Computed values

r2SCAN + T-matrix and Boltzmann transport gives substitutional vanadium on the In site in bixbyite In2O3 [No. 206] (C2 site of the In sublattice, net charge +2, 1x10^20 defects per cm^3, ignoring scattering by free electrons and holes) (remark: this method missed its lab check on dopants that give free carriers; the defect's scattering is probably a little low) a lattice thermal conductivity at 300 K (free paths limited by boundaries to 20 nm) of 3.29 W/(m K), a lattice thermal conductivity at 300 K (free paths limited by boundaries to 100 nm) of 5.30 W/(m K) and a lattice thermal conductivity at 300 K (free paths limited by boundaries to 1000 nm) of 8.89 W/(m K).
PBE0-D3(BJ)//ωB97X-D3(BJ) gives the gas-phase dissociative electron attachment e⁻ + TeMe(NCO) → Te(NCO)⁻ + CH3 (remark: not checked against measurements) a thermochemical threshold energy at 0 K of -0.17 eV.
PBEsol ΔSCF on r2SCAN+rVV10 geometries predicts that an Al atom (bonded to 3 C, and to N of the surface) of intact adsorbed AlMe3 on bare (0001) β-Si3N4 (adsorbed at a surface density of 0.67 × 10¹⁴ per cm²) (remark: not checked against measurements; the surface is metastable, as it has a lower form; at best metastable, as a reacted form is lower) has a core-level Al 2p3/2 binding-energy shift (relative to Al bonded to 3 C in gaseous AlMe3) of 1.47 eV.
B2GP-PLYP-D3(BJ)//ωB97X-D3(BJ) gives the SiHClBr⁻ + Cl dissociation channel of electron attachment to an isolated SiHCl2Br molecule (remark: not checked against measurements) a thermochemical threshold energy at 0 K of 2.23 eV.
HSE06 on r2SCAN geometries gives an O atom (bonded to 2 In and 1 Ga; 2.96 Å from the defect) at an O vacancy holding one H (charge +1; as H on metal; the missing O was bonded to 2 In and 1 Zn; nearest metals In at 2.1 Å, Zn at 2.5 Å, In at 2.6 Å, Zn at 2.9 Å and Zn at 3.7 Å) in InGaZnO4 (amorphous, low density, 4.75 g/cm³) (remark: such values missed their lab check; a learned potential made the glass) a quadrupole coupling C_Q of ¹⁷O of 6.56 MHz.
r2SCAN predicts that silicon dangling bond with two Si neighbors and one O neighbor, near the interface between Si(001) and SiO2 (1.2 Å into the Si from interface 1, total charge 0, reaction: Si• + HCl → Si-Cl + H) (remark: one path at one site in one model; a route with other bond changes is lower; the released atom ends up bonded, not free; an end point may not be fully relaxed; more than one step, with one saddle converged; the path dips below its start; the path dips below its end; only H's modes are counted, with one too many at the saddle; not checked against measurements) has a zero-point correction to the forward barrier (with hydrogen) of -0.057 eV, a zero-point correction to the forward barrier (with deuterium) of -0.040 eV, a zero-point correction to the reverse barrier (with hydrogen) of -0.020 eV, a zero-point correction to the reverse barrier (with deuterium) of -0.014 eV, a zero-point correction to the reaction energy (with hydrogen) of -0.037 eV and a zero-point correction to the reaction energy (with deuterium) of -0.026 eV.
ωB97M-V//ωB97X-D3(BJ) gives the formation of the YI(OH)⁺/I⁻ ion pair in electron collisions with free YI2(OH) molecules (remark: not checked against measurements) a thermochemical threshold energy at 0 K of 7.01 eV.
DD-RSH-CAM gives substitutional Ge on the Se site (Ge_Se) in 2H-WSe2 [No. 194] a highest stable charge of 0.00 e and a lowest stable charge of -2 e.
ωB97M-V//ωB97X-D3(BJ) predicts that the gas-phase bond fission of MoOF4 yielding MoOF3 + F (remark: not checked against measurements) has a bond dissociation energy at 0 K of 4.26 eV.
optB86b-vdW predicts that a parallel WS2 bilayer whose stacking order changes from AbA BcB to AbA CaC as one layer slides over the other (out-of-plane pressure of 2 GPa, stacking labeled bottom to top, anions in uppercase) (remark: not checked against measurements) has a lattice constant (fixed at the lone layer's) of 3.168 Å, a change in the electrostatic potential step (vacuum above minus below) of 173.3 mV, a switchable 2D polarization (half the magnitude of the change in the vertical dipole per area) of 0.767 pC/m, a 2D elastic constant C11 of one layer of 151.2 N/m and a 2D elastic constant C12 of one layer of 31.5 N/m.
LDA predicts that Pca2_1 ZrO2:(Gd,Ge) with 12.5% Gd and 6.25% Ge on the cation sublattice and 3.12% charge-compensating V_O on the O sublattice (cell and ions relaxed to zero stress, single Zr26Gd4Ge2O62 SQS cell, single-domain state, 1 along the long axis, 3 along P measured from the fluorite phase) (remark: not checked against measurements; the polar phase is strongly distorted) has a piezoelectric constant d31 of 4.1 pm/V, a piezoelectric constant d32 of -1.9 pm/V, a piezoelectric constant d15 of 3.7 pm/V and a piezoelectric constant d24 of 12.6 pm/V.
ωB97X-D3(BJ) gives an intermediate of the gas-phase ligand exchange Ru(EtCp)(dmpd) + AlH3 → RuH(dmpd) + AlH2(EtCp) (singlet, with both the old and the new bonds; dmpd: 2,4-dimethylpentadienyl) a Al-C distance (bond that the reaction forms) of 2.02 Å and a Al-C Mayer bond order (bond that the reaction forms) of 1.10.
r2SCAN-D4/SMD//B3LYP-D4 with no outer waters and a literature proton hydration energy predicts that the aqueous half-reaction [Ru(C2H3N3)(H2O)5]³⁺ + e⁻ ⇌ [Ru(C2H3N3)(H2O)5]²⁺ (ligand, in any protonation state: 1,2,4-triazole) (remark: the same calculation in ωB97M-V/SMD missed its lab check; the method's mean absolute error on like measurements is 0.26 V) has a standard reduction potential vs SHE of 0.51 V.
r2SCAN predicts that YZnSn [P63/mmc] (r2SCAN structure) has a product ρλ of resistivity and mean free path (constant mean free path, along a) of 46.9 ×10⁻¹⁶ Ω m², a product ρλ of resistivity and mean free path (constant mean free path, along c) of 87.9 ×10⁻¹⁶ Ω m² and a product ρλ of resistivity and mean free path (constant mean free path, from the conductivity's mean over directions) of 55.6 ×10⁻¹⁶ Ω m².
HSE06 on r2SCAN geometries gives an O atom (bonded to 2 In and 1 Ga; 3.72 Å from the defect) at interstitial H (charge +1; as a hydroxyl; nearest metals Zn at 2.3 Å, In at 2.4 Å, Ga at 2.5 Å, Zn at 2.7 Å and In at 3.0 Å) in amorphous indium gallium zinc oxide with an atomic ratio of In:Ga:Zn = 4:2:3 (remark: such values missed their lab check; a learned potential made the glass; includes a lasting rearrangement of the glass) a quadrupole coupling C_Q of ¹⁷O of 4.28 MHz.
ωB97M-V//ωB97X-D3(BJ) predicts that the gas-phase dissociative ionization e⁻ + ScI2 → ScI + I⁺ + 2 e⁻ (remark: not checked against measurements; includes a large, rough spin-orbit shift; a ground state's spin is unsure) has a thermochemical threshold energy at 0 K of 13.98 eV.